Calculated properties

| compound | space group | system | functional | remark | q_min (lowest stable charge state) [e] |
|---|---|---|---|---|---|
| Al4Sb3As | P-43m | Au-on-Al substitution, atomically ordered alloy | r2SCAN+rVV10 with HSE06 band edges | - | -2 |
| InAl3P4 | P-43m | W interstitial, atomically ordered alloy | r2SCAN with HSE06 band edges | a lower state may be missing | 0.00 |
| antimonselite (antimony selenide) | - | Mg interstitial | DD-RSH-CAM | a further charge may be stable; a lower state may be missing; the guest may have taken a host atom's site; this method missed its lab check | 0.00 |
| inverse spinel zinc orthostannate | P4122 | Er-on-Sn substitution | DD-RSH-CAM | this method missed its lab check | -1 |
| ScAl7N8 | Cm | Pb-on-Al substitution, atomically ordered alloy, substitution at the 2a Wyckoff site, 4 neighbouring N atoms, average site–N distance 1.91 Å | DD-RSH-CAM | a charge may not be stable; this method missed its lab check | -3 |
| 3R-molybdenum disulfide | - | Pd-on-Mo substitution | DD-RSH-CAM | a charge may not be stable; a lower state may be missing | -2 |
| hafnon (hafnium silicate) | - | Ni interstitial | DD-RSH-CAM | a lower state may be missing; a further charge may be stable; the carriers may be the host's own; a charge may not be stable; this method missed its lab check | -4 |
| Ga7AlAs8 | F-43m | Rh-on-Ga substitution, atomically ordered alloy, substitution at the 4a Wyckoff site, 4 neighbouring As atoms, average site–As distance 2.46 Å | DFT-HSE06 | a charge may not be stable | -2 |